Calculations on B_C–Ga_Si in 4H-silicon carbide (space group P6_3mc, hexagonal) (4H polytype, charge -1, spin 1/2, on the hexagonal site of Si and the quasi-cubic site of C, about Cs symmetry, nucleus: C with 3 Si at 1.85 Å and 1 Ga at 1.98 Å, 3.31 Å from the atom with the most spin) with HSE06 yield an isotropic ¹³C hyperfine coupling a of 7.30 MHz, an axial ¹³C hyperfine coupling b (A∥ = a + 2b) of 3.93 MHz, a net spin on the atom (in its Voronoi cell) of 0.035 electrons, a net s spin on the atom (in its PAW sphere) of 0.002 electrons and a net p spin on the atom (in its PAW sphere) of 0.019 electrons.